amorphous InGaZnO₄ capped with amorphous HfO₂, O vacancy with added 2 H (charge +4; 5.3 Å into the amorphous HfO2 from the interface; nearest its centre are O at 2.0 Å, Hf at 2.2 Å and H at 2.3 Å) in a stack
functional: PBEsol on HSE06 geometries
remark: atoms' shifts narrowly missed their lab check; one small model of the interface; includes a wider rearrangement of the stack; the passivant doesn't stay bonded at the defect
initial-state O 1s binding-energy shift caused by the defect (one atom 2.7 Å from the defect's centre): 0.40 eV
initial-state O 1s binding-energy shift caused by the defect (one atom 2.8 Å from the defect's centre): 0.41 eV
initial-state O 1s binding-energy shift caused by the defect (one atom 2.9 Å from the defect's centre): 0.35 eV
initial-state O 1s binding-energy shift caused by the defect (one atom 3.2 Å from the defect's centre): 0.91 eV
initial-state Hf 4f binding-energy shift caused by the defect (one atom 3.2 Å from the defect's centre, the lower in value of 2 sorts there): 0.11 eV
initial-state Hf 4f binding-energy shift caused by the defect (one atom 3.2 Å from the defect's centre, the higher in value of 2 sorts there): 0.54 eV

monoclinic HfO₂(010) with platinum(111) top and bottom electrodes, H on O's site (1.7 Å into the monoclinic HfO2(010) from the electrode's outer plane; nearest its centre are H at 0.0 Å, Pt at 1.6 Å and Hf at 2.3 Å) in a stack
functional: PBEsol on r2SCAN geometries
remark: atoms' shifts narrowly missed their lab check; one small model of the interface
initial-state O 1s binding-energy shift caused by the defect (one atom 3.0 Å from the defect's centre): 0.26 eV
initial-state Hf 4f binding-energy shift caused by the defect (one atom 3.0 Å from the defect's centre): 0.10 eV
initial-state Pt 4f binding-energy shift caused by the defect (one atom 3.2 Å from the defect's centre): 0.05 eV
initial-state O 1s binding-energy shift caused by the defect (mean over 2 atoms 3.3 Å from the defect's centre): 0.12 eV
initial-state Pt 4f binding-energy shift caused by the defect (one atom 3.4 Å from the defect's centre, the lower in value of 2 sorts there): 0.00 eV
initial-state Pt 4f binding-energy shift caused by the defect (one atom 3.4 Å from the defect's centre, the higher in value of 2 sorts there): 0.12 eV

Si(001)/SiO₂/ZrO₂ stack, O vacancy (charge 0; 2.2 Å into the amorphous SiO2 from the Si/SiO2 interface at the channel's upper face; nearest its centre are Si at 1.2 Å, Si at 1.4 Å and O at 2.2 Å) in a stack
functional: PBEsol on HSE06 geometries
remark: atoms' shifts narrowly missed their lab check; one small model of the interface
initial-state O 1s binding-energy shift caused by the defect (one atom 2.8 Å from the defect's centre): -0.04 eV
initial-state Si 2p binding-energy shift caused by the defect (mean over 2 atoms 3.4 Å from the defect's centre): -0.03 eV
initial-state Si 2p binding-energy shift caused by the defect (one atom 3.5 Å from the defect's centre): 0.06 eV
initial-state O 1s binding-energy shift caused by the defect (one atom 3.7 Å from the defect's centre): -0.01 eV
initial-state O 1s binding-energy shift caused by the defect (mean over 2 atoms 3.8 Å from the defect's centre): -0.04 eV
initial-state Si 2p binding-energy shift caused by the defect (mean over 2 atoms 3.8 Å from the defect's centre): 0.07 eV

amorphous InGa₃Zn₂O₈ capped with amorphous Al₂O₃, Al on Ga's site (charge 0; 2.1 Å into the amorphous InGa3Zn2O8 from the interface; nearest its centre are Al at 0.0 Å, O at 1.8 Å and O at 1.8 Å) in a stack
functional: PBEsol on HSE06 geometries
remark: atoms' shifts narrowly missed their lab check; one small model of the interface
initial-state O 1s binding-energy shift caused by the defect (one atom 1.8 Å from the defect's centre, the 3rd highest in value of 3 sorts there): -0.32 eV
initial-state O 1s binding-energy shift caused by the defect (one atom 1.8 Å from the defect's centre, the 2nd highest in value of 3 sorts there): -0.20 eV
initial-state O 1s binding-energy shift caused by the defect (mean over 2 atoms 1.8 Å from the defect's centre, the highest in value of 3 sorts there): -0.14 eV
initial-state O 1s binding-energy shift caused by the defect (one atom 2.7 Å from the defect's centre): 0.00 eV
initial-state Ga 2p binding-energy shift caused by the defect (one atom 3.0 Å from the defect's centre): 0.04 eV
initial-state Zn 2p binding-energy shift caused by the defect (one atom 3.0 Å from the defect's centre): 0.03 eV

(001)-oriented monoclinic HfO₂ on amorphous SiO₂, O vacancy (charge +1; spin moment 1 μB; 0.7 Å into the monoclinic HfO2 from the interface; nearest its centre are Hf at 1.9 Å, Hf at 1.9 Å and O at 2.3 Å) in a stack
functional: PBEsol on HSE06 geometries
remark: atoms' shifts narrowly missed their lab check; one small model of the interface
initial-state O 1s binding-energy shift caused by the defect (one atom 2.8 Å from the defect's centre): 0.41 eV
initial-state Si 2p binding-energy shift caused by the defect (one atom 2.9 Å from the defect's centre): 0.32 eV
initial-state O 1s binding-energy shift caused by the defect (one atom 2.9 Å from the defect's centre): 0.30 eV
initial-state Si 2p binding-energy shift caused by the defect (one atom 3.0 Å from the defect's centre): 0.58 eV
initial-state O 1s binding-energy shift caused by the defect (one atom 3.1 Å from the defect's centre): 0.30 eV
initial-state O 1s binding-energy shift caused by the defect (one atom 3.3 Å from the defect's centre): 0.31 eV

amorphous InGaZnO₄ capped with amorphous SiO₂, O vacancy with added N (charge +5; 2.1 Å into the amorphous InGaZnO4 from the interface; nearest its centre are N at 0.0 Å, O at 1.2 Å and O at 1.3 Å) in a stack
functional: PBEsol on HSE06 geometries
remark: atoms' shifts narrowly missed their lab check; one small model of the interface; includes a wider rearrangement of the stack; an unsure alignment; atoms move off their sites; the passivant doesn't stay bonded at the defect
initial-state O 1s binding-energy shift caused by the defect (one atom 1.2 Å from the defect's centre): 3.69 eV
initial-state O 1s binding-energy shift caused by the defect (one atom 1.3 Å from the defect's centre): 3.68 eV
initial-state Ga 2p binding-energy shift caused by the defect (one atom 2.6 Å from the defect's centre): 1.39 eV
initial-state Zn 2p binding-energy shift caused by the defect (one atom 2.8 Å from the defect's centre): 0.58 eV
initial-state O 1s binding-energy shift caused by the defect (one atom 2.9 Å from the defect's centre, the lower in value of 2 sorts there): 0.09 eV
initial-state O 1s binding-energy shift caused by the defect (one atom 2.9 Å from the defect's centre, the higher in value of 2 sorts there): 0.43 eV

SiO₂ on strained Si₀.₅Ge₀.₅(001) lattice-matched in plane to Si, O vacancy (charge 0; 2.2 Å into the amorphous SiO2 from the interface; nearest its centre are Si at 1.3 Å, Si at 1.4 Å and O at 2.3 Å) in a stack
functional: PBEsol on HSE06 geometries
remark: atoms' shifts narrowly missed their lab check; one small model of the interface; the alloy is an ordered stand-in
initial-state O 1s binding-energy shift caused by the defect (one atom 3.3 Å from the defect's centre): 0.04 eV
initial-state O 1s binding-energy shift caused by the defect (one atom 3.5 Å from the defect's centre): 0.04 eV
initial-state Si 2p binding-energy shift caused by the defect (mean over 2 atoms 3.7 Å from the defect's centre): 0.01 eV
initial-state O 1s binding-energy shift caused by the defect (one atom 3.8 Å from the defect's centre): -0.01 eV
initial-state Si 2p binding-energy shift caused by the defect (one atom 3.9 Å from the defect's centre, the lower in value of 2 sorts there): 0.01 eV
initial-state Si 2p binding-energy shift caused by the defect (one atom 3.9 Å from the defect's centre, the higher in value of 2 sorts there): 0.16 eV

amorphous HfO₂ film with TaN(001) top and bottom electrodes and 4.8 × 10¹⁴ cm⁻² of extra oxygen, Al on Ta's site (in the electrode's outer plane; nearest its centre are Al at 0.0 Å, O at 1.8 Å and N at 1.9 Å) in a stack
functional: PBEsol on r2SCAN geometries
remark: atoms' shifts narrowly missed their lab check; one small model of the interface; the stack has a lower, rebuilt form
initial-state O 1s binding-energy shift caused by the defect (one atom 1.8 Å from the defect's centre): -0.37 eV
initial-state N 1s binding-energy shift caused by the defect (one atom 1.9 Å from the defect's centre): -0.58 eV
initial-state N 1s binding-energy shift caused by the defect (one atom 2.0 Å from the defect's centre): -0.44 eV
initial-state N 1s binding-energy shift caused by the defect (one atom 2.1 Å from the defect's centre): -0.30 eV
initial-state N 1s binding-energy shift caused by the defect (one atom 2.2 Å from the defect's centre): -0.39 eV
initial-state N 1s binding-energy shift caused by the defect (one atom 2.7 Å from the defect's centre): -0.23 eV

o-phase Hf₀.₅Zr₀.₅O₂(100) on an amorphous SiO₂ layer, interstitial H (charge +1; 3.9 Å into the orthorhombic Hf0.5Zr0.5O2 from the interface; nearest its centre are H at 0.0 Å, O at 1.0 Å and O at 2.1 Å) in a stack
functional: PBEsol on HSE06 geometries
remark: atoms' shifts narrowly missed their lab check; one small model of the interface; the alloy is an ordered stand-in
initial-state O 1s binding-energy shift caused by the defect (one atom 3.4 Å from the defect's centre): 0.14 eV
initial-state O 1s binding-energy shift caused by the defect (one atom 3.6 Å from the defect's centre): 0.16 eV

m-HfO₂(001) between two Ti₃AlC(001) contacts, Si on Hf's site (2.9 Å into the monoclinic HfO2(001) from the electrode's outer plane; nearest its centre are Si at 0.0 Å, O at 1.6 Å and O at 1.6 Å) in a stack
functional: PBEsol on r2SCAN geometries
remark: atoms' shifts narrowly missed their lab check; one small model of the interface; the stack's own moments are left out
initial-state O 1s binding-energy shift caused by the defect (one atom 3.2 Å from the defect's centre, the higher in value of 2 sorts there): -0.02 eV
initial-state Hf 4f binding-energy shift caused by the defect (one atom 3.3 Å from the defect's centre): 0.09 eV
initial-state Ti 2p binding-energy shift caused by the defect (one atom 3.4 Å from the defect's centre): 0.23 eV
initial-state Hf 4f binding-energy shift caused by the defect (one atom 3.4 Å from the defect's centre): 0.07 eV
initial-state Ti 2p binding-energy shift caused by the defect (one atom 3.5 Å from the defect's centre): -0.07 eV
initial-state Hf 4f binding-energy shift caused by the defect (one atom 3.5 Å from the defect's centre): 0.03 eV

amorphous InGaZnO₄ capped with amorphous Al₂O₃, O vacancy with added F (charge +1; 0.7 Å into the amorphous Al2O3 from the interface; nearest its centre are F at 0.0 Å, Al at 1.9 Å and Al at 1.9 Å) in a stack
functional: PBEsol on HSE06 geometries
remark: atoms' shifts narrowly missed their lab check; one small model of the interface; includes a wider rearrangement of the stack
initial-state O 1s binding-energy shift caused by the defect (one atom 2.8 Å from the defect's centre, the 3rd highest in value of 3 sorts there): 0.08 eV
initial-state O 1s binding-energy shift caused by the defect (one atom 2.8 Å from the defect's centre, the 2nd highest in value of 3 sorts there): 0.14 eV
initial-state O 1s binding-energy shift caused by the defect (one atom 2.8 Å from the defect's centre, the highest in value of 3 sorts there): 0.54 eV
initial-state In 3d binding-energy shift caused by the defect (one atom 2.9 Å from the defect's centre): 0.14 eV
initial-state Al 2p binding-energy shift caused by the defect (one atom 2.9 Å from the defect's centre): 0.23 eV
initial-state O 1s binding-energy shift caused by the defect (one atom 3.2 Å from the defect's centre, the lower in value of 2 sorts there): 0.46 eV

amorphous Al₂O₃ capped with amorphous HfO₂, O vacancy (charge -2; 0.5 Å into the amorphous HfO2 from the interface; nearest its centre are Al at 1.7 Å, Hf at 1.8 Å and Hf at 2.3 Å) in a stack
functional: PBEsol on HSE06 geometries
remark: atoms' shifts narrowly missed their lab check; one small model of the interface; includes a wider rearrangement of the stack
initial-state O 1s binding-energy shift caused by the defect (one atom 3.5 Å from the defect's centre): -0.19 eV
initial-state O 1s binding-energy shift caused by the defect (one atom 3.7 Å from the defect's centre, the lower in value of 2 sorts there): -0.18 eV
initial-state O 1s binding-energy shift caused by the defect (one atom 3.7 Å from the defect's centre, the higher in value of 2 sorts there): -0.11 eV
initial-state O 1s binding-energy shift caused by the defect (one atom 3.8 Å from the defect's centre): -0.45 eV
initial-state Hf 4f binding-energy shift caused by the defect (one atom 3.9 Å from the defect's centre): -0.21 eV